Simulation summary

[r2SCAN+rVV10] Au4Sn2Bi3 (C2/m): average Bader volume of Au = 24.9 Å^3, average Bader volume of Sn = 20.8 Å^3, average Bader volume of Bi = 26.9 Å^3
[r2SCAN] monoclinic Ho5Re2O12 (holmium rhenium oxide) (C2/m, no. 12): average Bader volume of Ho = 13.1 Å^3, average Bader volume of Re = 10.2 Å^3, average Bader volume of O = 13.2 Å^3
[r2SCAN+rVV10] orthorhombic CaLaCuTeS2 (Cmcm, no. 63): average Bader volume of Ca = 14.8 Å^3, average Bader volume of La = 21.5 Å^3, average Bader volume of Cu = 14.6 Å^3, average Bader volume of Te = 41.2 Å^3, average Bader volume of S = 32.3 Å^3
[r2SCAN] SrCaMo2O8 (I-4m2): average Bader volume of Sr = 15.9 Å^3, average Bader volume of Ca = 12.3 Å^3, average Bader volume of Mo = 11.0 Å^3, average Bader volume of O = 17.5 Å^3
[r2SCAN] trigonal Ra3Co2H12 (radium cobalt hydride) (P-3m1, no. 164): average Bader volume of Ra = 30.7 Å^3, average Bader volume of Co = 11.4 Å^3, average Bader volume of H = 9.6 Å^3
[r2SCAN] cubic CuAu7 intermetallic (Fm-3m, no. 225): average Bader volume of Cu = 12.1 Å^3, average Bader volume of Au = 17.6 Å^3
[r2SCAN] La2Ni5Zn2 (R-3m): average Bader volume of La = 20.1 Å^3, average Bader volume of Ni = 14.1 Å^3, average Bader volume of Zn = 14.8 Å^3
[r2SCAN] orthorhombic Ti5NbZn6 intermetallic (Immm, no. 71): average Bader volume of Ti = 12.0 Å^3, average Bader volume of Nb = 17.6 Å^3, average Bader volume of Zn = 17.9 Å^3